Calculated properties

1. MgZnTe<sub>2</sub> [#156], neutral Zn vacancy (site 2 of 2), 32-atom supercell: r2SCAN+rVV10 (remark: doubtful) total spin moment per cell 0.116 Bohr magnetons, largest local spin magnetic moment μ<sub>spin</sub> 0.026 Bohr magnetons
2. GeSi<sub>5</sub>N<sub>8</sub> [#82], B replacing Si (site 2 of 2), 1 out of 10: PBE total spin moment per cell 1 Bohr magnetons, largest local spin magnetic moment μ<sub>spin</sub> 0.069 Bohr magnetons
3. MgZn<sub>3</sub>O<sub>4</sub> [#8], neutral Zn vacancy (site 3 of 3), biaxially strained by -2.4% in the (11-20) plane, cell of 32 atoms: LDA (remark: doubtful: the moment doesn't fit the electron count, so bands are partly filled on this k-mesh) total spin moment per cell 1.86 Bohr magnetons, largest local spin magnetic moment μ<sub>spin</sub> 0.392 Bohr magnetons
4. stishovite (SiO<sub>2</sub>), P replacing O, +1% (001) epitaxial strain, dopant fraction 1/16: PBE total spin moment per cell 1 Bohr magnetons, largest local spin magnetic moment μ<sub>spin</sub> 0.295 Bohr magnetons
5. Mg<sub>4</sub>SeTe<sub>3</sub> [#115], P replacing Se, 1 out of 4: LAK total spin moment per cell 1 Bohr magnetons, largest local spin magnetic moment μ<sub>spin</sub> 0.323 Bohr magnetons
6. SnSi<sub>4</sub> [#8], neutral Sn vacancy (site 1 of 2), 30-atom supercell: vdW-DF-C09 (remark: doubtful: the moment doesn't fit the electron count, so bands are partly filled on this k-mesh) total spin moment per cell 0.555 Bohr magnetons, largest local spin magnetic moment μ<sub>spin</sub> 0.242 Bohr magnetons
7. Mg<sub>3</sub>Zn<sub>5</sub>O<sub>8</sub> [#8], Ag replacing Zn (site 4 of 4), 1 out of 10: r2SCAN total spin moment per cell 1 Bohr magnetons, largest local spin magnetic moment μ<sub>spin</sub> 0.294 Bohr magnetons
8. 3C-AlN, Ge replacing Al, 1 out of 27: PBE+D3 (remark: doubtful) total spin moment per cell 0.000 Bohr magnetons, largest local spin magnetic moment μ<sub>spin</sub> 0.000 Bohr magnetons
9. K<sub>2</sub>NaAlF<sub>6</sub> [#225], neutral F vacancy, 40-atom supercell: LDA total spin moment per cell 1 Bohr magnetons, largest local spin magnetic moment μ<sub>spin</sub> 0.616 Bohr magnetons
10. GaAl<sub>5</sub>N<sub>6</sub> [#8], neutral N vacancy (site 6 of 6), 36-atom supercell: TPSS total spin moment per cell 1 Bohr magnetons, largest local spin magnetic moment μ<sub>spin</sub> 0.180 Bohr magnetons
11. Zr<sub>2</sub>SSe<sub>2</sub>Te [#156], Ta replacing Zr (6-fold site), 1 out of 8: rVV10 (remark: doubtful: the moment doesn't fit the electron count, so bands are partly filled on this k-mesh) total spin moment per cell 0.775 Bohr magnetons, largest local spin magnetic moment μ<sub>spin</sub> 0.182 Bohr magnetons
12. Mg4SSe3 [Pm], As substituting for S, 1 in 4: vdW-DF-C09 total spin moment per cell 1 Bohr magnetons, largest local spin magnetic moment μ<sub>spin</sub> 0.598 Bohr magnetons
13. GaAlO<sub>3</sub> [#155], Ge replacing Ga, doped with 25% germanium: PBE+D3(BJ) (remark: doubtful: the moment doesn't fit the electron count, so bands are partly filled on this k-mesh) total spin moment per cell 0.722 Bohr magnetons, largest local spin magnetic moment μ<sub>spin</sub> 0.198 Bohr magnetons
14. KNaSbNbO<sub>6</sub> [#216], neutral Na on the Nb site, 40-atom supercell: r2SCAN (remark: doubtful: the moment doesn't fit the electron count, so bands are partly filled on this k-mesh) total spin moment per cell 3.334 Bohr magnetons, largest local spin magnetic moment μ<sub>spin</sub> 0.330 Bohr magnetons
15. Mg<sub>3</sub>Zn<sub>2</sub>O<sub>5</sub> [#166], neutral Mg vacancy (site 1 of 2), 40-atom supercell: r2SCAN+D4 (remark: doubtful) total spin moment per cell 2 Bohr magnetons
16. SnGeSiN<sub>4</sub> [#6], neutral Sn vacancy (site 1 of 2), 28-atom supercell: PBEsol total spin moment per cell 4 Bohr magnetons, largest local spin magnetic moment μ<sub>spin</sub> 0.869 Bohr magnetons
17. Mg<sub>2</sub>GeSiO<sub>6</sub> [#146], neutral Ge vacancy, 40-atom supercell: LDA total spin moment per cell 4 Bohr magnetons, largest local spin magnetic moment μ<sub>spin</sub> 0.594 Bohr magnetons
18. normal spinel Zn<sub>2</sub>SnO<sub>4</sub>, N replacing O, doped with 12.5% nitrogen: PBE total spin moment per cell 1 Bohr magnetons, largest local spin magnetic moment μ<sub>spin</sub> 0.448 Bohr magnetons
19. SnGe<sub>2</sub>O<sub>6</sub> [#15], Bi replacing Sn, 1 out of 4: RPBE total spin moment per cell 1 Bohr magnetons, largest local spin magnetic moment μ<sub>spin</sub> 0.205 Bohr magnetons
20. ScGaN<sub>2</sub> [#166], Cd replacing Sc, 1 out of 7: LDA (remark: doubtful) total spin moment per cell 0.001 Bohr magnetons, largest local spin magnetic moment μ<sub>spin</sub> 0.000 Bohr magnetons
21. InGa<sub>2</sub>AlAs<sub>4</sub> [#156], neutral As vacancy (next to 3 Ga and 1 In), 32-atom supercell: PBE (remark: doubtful) total spin moment per cell 0.011 Bohr magnetons, largest local spin magnetic moment μ<sub>spin</sub> 0.001 Bohr magnetons
22. SrSi6N8 [Imm2], C substituting for N (site 3 of 3), 1 in 16: PBEsol total spin moment per cell 0.983 Bohr magnetons, largest local spin magnetic moment μ<sub>spin</sub> 0.261 Bohr magnetons
23. CrSiTe<sub>3</sub>, neutral Cr vacancy in a sheet, 30-atom supercell: PBE (remark: doubtful: the moment doesn't fit the electron count, so bands are partly filled on this k-mesh) total spin moment per cell 13.03 Bohr magnetons, largest local spin magnetic moment μ<sub>spin</sub> 3.151 Bohr magnetons
24. AlBN<sub>2</sub> [#156], neutral B vacancy (site 2 of 2), (0001) biaxial strain ε = -2% (indexed on the ordered crystal's axes), 32 atoms per cell: PBE total spin moment per cell 1 Bohr magnetons, largest local spin magnetic moment μ<sub>spin</sub> 0.185 Bohr magnetons